DFT results

transition state of the gas-phase protolysis Pt(CH3)2(cod) + (CH3)3CNH2 → Pt((CH3)3CNH)(CH3)(cod) + CH4, singlet path; cod: 1,5-cyclooctadiene
functional: ωB97X-D3(BJ)
H-C distance (forming bond): 1.41 Å
forming-bond H-C Mayer BO: 0.51